First-principles data

With PET-MAD-S 1.6 (machine-learned potential), we obtain for the point defect Na$_{Ca}$ in C15 CaPt$_{2}$ in Fd$\bar{3}$m (1 of 8 replaced) a ΔE$_{sub}$ of 1.37 eV.
With DFT-r2SCAN, we obtain for the point defect S$_{N}$ (site 2 of 2) in beta-Ge$_{3}$N$_{4}$ in P6$_{3}$/m (1 of 16 replaced) (remark: doubtful: it includes the strain energy of another functional's geometry) a ΔE$_{sub}$ of 3.12 eV.
With SevenNet-l3i5 (machine-learned potential), we obtain for the point defect In$_{Zn}$ (site 1 of 2) in CdZn$_{2}$Te$_{3}$ in P6$_{3}$mc (1 of 12 replaced) a ΔE$_{sub}$ of 0.27 eV.
Calculations on Pt substituting for Li in rock-salt LiCl in Fm-3m (1 in 16) with DFT-r2SCAN (remark: doubtful: it includes the strain energy of another functional's geometry) yield a ΔE$_{sub}$ of 5.74 eV.
Calculations on the point defect P$_{Se}$ (next to 3 Nb) in WNbS$_{2}$Se$_{2}$ in P3m1 (1 of 8 replaced) with PET-OMAD-S (machine-learned potential) (remark: doubtful: it includes the strain energy of another functional's geometry) yield a ΔE$_{sub}$ of 1.40 eV.
Calculations on the point defect In$_{Sb}$ in rock salt SnSb in Fm$\bar{3}$m (1 of 16 replaced) with DFT-PBEsol yield a ΔE$_{sub}$ of 0.20 eV.
With PET-OMat-S (machine-learned potential), we obtain for the point defect Zn$_{Ga}$ in Ge$_{2}$SbGaTe$_{5}$ in P3m1 (1 of 4 replaced) (remark: doubtful: it includes the strain energy of another functional's geometry) a ΔE$_{sub}$ of -0.03 eV.
Calculations on the point defect Ta$_{Mo}$ in WMoSe$_{2}$Te$_{2}$ in P$\bar{6}$m2 (1 of 4 replaced) with PET-MAD-S 1.6 (machine-learned potential) (remark: doubtful: it includes the strain energy of another functional's geometry) yield a ΔE$_{sub}$ of -0.32 eV.
With SevenNet-0 (machine-learned potential), we obtain for the point defect Te$_{As}$ (next to 4 In) in In$_{2}$GaAs$_{2}$Sb in P3m1 (1 of 8 replaced) a ΔE$_{sub}$ of 0.03 eV.
With rev-vdW-DF2, we obtain for the point defect Si$_{Al}$ in CsCl-type RuAl (1 of 16 replaced) (remark: doubtful: it includes the strain energy of another functional's geometry) a ΔE$_{sub}$ of -0.36 eV.
With optB86b-vdW, we obtain for the point defect Mg$_{Sc}$ in ScB$_{3}$O$_{6}$ in C2 (1 of 4 replaced) (remark: doubtful: it includes the strain energy of another functional's geometry) a ΔE$_{sub}$ of 4.34 eV.
With DFT-PBEsol, we obtain for the point defect Ni$_{Ir}$ in RuIrSi$_{2}$ in P4/mmm (1 of 8 replaced) a ΔE$_{sub}$ of -0.40 eV.